Simulation summary

formula & theory & common logarithm of the number of holes per cubic centimeter & base-10 logarithm of the equilibrium solubility in cm⁻³ & μ − μ$_{sat}$ [eV] \\
\hline
hexagonal 4H-SiC with Al at a doping level of 10^20.4 cm⁻³ (growth conditions: 2100 °C, anion share 0.8) & VASP (PBEsol) & 20.40 & 20.59 & -0.184 \\